DFT results

formula	case	functional	remark	result
the third transition state in the aqueous cleavage of the Si-O bond of Si(OH)2-O in the ring Si(OH)2O(SiH2O) (a cluster model of strained SiO2) by H3PO4	3 further explicit waters, etchant at 1 mol/L, associative path; at this point: Si-O breaks and 2 H transfers	B3LYP-D4/C-PCM	-	Si–O_LG distance (LG: leaving group) 1.851 Å; imag. freq. (abs. value) 274 cm^-1
amorphous Ta2O5 with 4.7 OH per nm²	reaction Mo(cht)(CO)3 → Mo(cht)(CO)2* + CO (Mo(cht)(CO)3 = tricarbonyl(cycloheptatriene)molybdenum), 1.27 nm² cell, gas at 10 Pa	transition-state theory on rev-vdW-DF2//r²SCAN+rVV10	this method missed its lab check on sticking probabilities; one patch of a glass that a learned potential made; other bonds change too; the slab has a lower form	Arrhenius activation energy for reaction from the adsorbed state (250 °C) 1.64 eV; log10 of the forward rate constant from the adsorbed state (s⁻¹) at 250 °C -3.8; log10 of the reverse rate constant in s⁻¹ at 250 °C 5.9; log10 γ (γ = reaction probability per collision) at 250 °C -11.8